With r²SCAN, we obtain for NaLa2RuO6 [C2/m] (remark: not the ground state) a lowest optical phonon at the zone centre (negative if imaginary) of 87.66 cm⁻¹.

Calculations on CsNaOsO4 [I-4, no. 82] with MACE-MPA-0 (machine-learned potential) yield a lowest optical phonon at the zone centre (negative if imaginary) of 65.06 cm⁻¹.

Calculations on Pb5SnS5Te [P3m1, no. 156] (-1% biaxial strain in the (11-20) plane) with rVV10 yield a lowest optical phonon at the zone centre (negative if imaginary) of 21.38 cm⁻¹.

With r²SCAN, we obtain for KRhS2 [P-3m1] a lowest optical phonon at the zone centre (negative if imaginary) of 107.0 cm⁻¹, a lattice thermal conductivity across the c axis at 300 K of 18.28 W/(m K) and a lattice thermal conductivity along the c axis at 300 K of 4.788 W/(m K).

With r²SCAN, we obtain for ordered In0.8Al0.2P0.8Sb0.2 [Imm2, no. 44] (+0.75% uniaxial strain along [010]) a lowest optical phonon at the zone centre (negative if imaginary) of 39.50 cm⁻¹.

With HSE06, we obtain for Co2C [Pnnm] (+2.4% uniaxial strain along [100]) a lowest optical phonon at the zone centre (negative if imaginary) of 131.8 cm⁻¹.

Calculations on Sn3Si7 [I-4m2] (at 1.5 GPa) with PET-OMAD-S (machine-learned potential) yield a lowest optical phonon at the zone centre (negative if imaginary) of -27.59 cm⁻¹.

With r²SCAN, we obtain for MgCdZnS3 [R3m] a lowest optical phonon at the zone centre (negative if imaginary) of 45.01 cm⁻¹, a mean lattice thermal conductivity at 300 K of 8.957 W/(m K), a lattice thermal conductivity across the c axis at 300 K of 10.15 W/(m K), a lattice thermal conductivity along the c axis at 300 K of 6.566 W/(m K) and a mean lattice thermal conductivity at 300 K with a single isotope of each element of 9.307 W/(m K).

With MACE-MPA-0 (machine-learned potential), we obtain for TiTaWAg [P4mm, no. 99] a lowest optical phonon at the zone centre (negative if imaginary) of 101.5 cm⁻¹.

With HSE06, we obtain for Mg2PbGePAs3 [P1, no. 1] (on the lattice of Mg2SnPbPAs3) a lowest optical phonon at the zone centre (negative if imaginary) of 69.33 cm⁻¹.

With GGA-PBEsol, we obtain for MgAgAs [P4/nmm, no. 129] a lowest optical phonon at the zone centre (negative if imaginary) of 69.43 cm⁻¹.

Calculations on Ta3Pd2 [I4/mmm, no. 139] (-1% biaxial strain in the (001) plane) with r²SCAN yield a lowest optical phonon at the zone centre (negative if imaginary) of 102.3 cm⁻¹.

Calculations on PdSe2I6 [P-1, no. 2] (at 4 GPa) with PET-MAD-S 1.6+D3(BJ) (machine-learned potential) yield a lowest optical phonon at the zone centre (negative if imaginary) of 33.99 cm⁻¹.

Calculations on Ru2NiAl3 [P-3m1] (at 7.5 GPa) with PET-OMat-S (machine-learned potential) yield a lowest optical phonon at the zone centre (negative if imaginary) of 193.1 cm⁻¹.

Calculations on HfAl5 [Cmmm, no. 65] with PET-OMat-S (machine-learned potential) yield a lowest optical phonon at the zone centre (negative if imaginary) of 151.0 cm⁻¹.

With r²SCAN, we obtain for Fr2CuBr5 [P4/mmm] a lowest optical phonon at the zone centre (negative if imaginary) of 34.83 cm⁻¹.

With r²SCAN, we obtain for ordered CuAlS1.5Te0.5 [C2, no. 5] (+2.25% biaxial strain in the (100) plane, other dimensions held) a lowest optical phonon at the zone centre (negative if imaginary) of 67.44 cm⁻¹, a mean electronic relative permittivity of 6.674 and a long-wavelength refractive index (mean over directions) of 2.583.

Calculations on Ta2NbV3Mn6 [Cmmm, no. 65] (+1% biaxial strain in the (010) plane) with PET-OMat-S (machine-learned potential) yield a lowest optical phonon at the zone centre (negative if imaginary) of 107.8 cm⁻¹.

With r²SCAN, we obtain for YZnPO [R-3m] (+6.75% shear strain between [1-100] and [11-20]) a lowest optical phonon at the zone centre (negative if imaginary) of 85.61 cm⁻¹.

With PET-OMat-S (machine-learned potential), we obtain for HfMnAu4 [C2/m, no. 12] (+3% shear strain between [010] and [100]) a lowest optical phonon at the zone centre (negative if imaginary) of 63.60 cm⁻¹.

With GGA-PBEsol, we obtain for Zn3In2O6 [R3m, no. 160] (+3% biaxial strain in the (0001) plane) a lowest optical phonon at the zone centre (negative if imaginary) of 55.01 cm⁻¹.

Calculations on V2Os3 [I4/mmm, no. 139] with HSE06 yield a lowest optical phonon at the zone centre (negative if imaginary) of 69.94 cm⁻¹.

Calculations on Mg2Cd2Hg2TeS5 [C2, no. 5] (+3% uniaxial strain along [010]) with GGA-PBEsol yield a lowest optical phonon at the zone centre (negative if imaginary) of 20.88 cm⁻¹.

Calculations on Au2SiSe3 [Cmc21, no. 36] with rVV10 (remark: doubtful: it relaxed to a cell whose proportions differ from the given one's by over 8%) yield a lowest optical phonon at the zone centre (negative if imaginary) of 32.33 cm⁻¹.

With SG4, we obtain for NiLa3O [Pm-3m] a lowest optical phonon at the zone centre (negative if imaginary) of -51.11 cm⁻¹.

Calculations on ScGa2Al2N5 [R3m] (+0.5% biaxial strain in the (0001) plane) with HSE12 yield a lowest optical phonon at the zone centre (negative if imaginary) of 70.02 cm⁻¹.

Calculations on Co5Ni [P4/mmm, no. 123] with GGA-PBEsol yield a lowest optical phonon at the zone centre (negative if imaginary) of 120.7 cm⁻¹.

With r²SCAN, we obtain for LiAgIn2Se3Te [P1, no. 1] a lowest optical phonon at the zone centre (negative if imaginary) of 38.24 cm⁻¹.

Calculations on NaLaHfO4 [P4/nmm] with GGA-PBEsol yield a lowest optical phonon at the zone centre (negative if imaginary) of -66.43 cm⁻¹.

Calculations on CsMgH2F [P4/mmm, no. 123] with r²SCAN yield a lowest optical phonon at the zone centre (negative if imaginary) of 160.7 cm⁻¹, a mean electronic relative permittivity of 3.194, a long-wavelength refractive index (mean over directions) of 1.787 and a birefringence (extraordinary less ordinary index) of -0.062.

With GGA-PBEsol, we obtain for CdAl4N4Te [R3m, no. 160] a lowest optical phonon at the zone centre (negative if imaginary) of 29.25 cm⁻¹.

Calculations on Ti4C2SnP [P-6m2] with GGA-PBEsol yield a lowest optical phonon at the zone centre (negative if imaginary) of 86.80 cm⁻¹, a resistivity from phonons at 300 K (in the basal plane) of 13.19 μΩ cm, a resistivity from phonons at 300 K (along c) of 41.70 μΩ cm, an electron-phonon coupling constant λ of 0.160 and an electrons' mean free path at 300 K of 14.13 nm.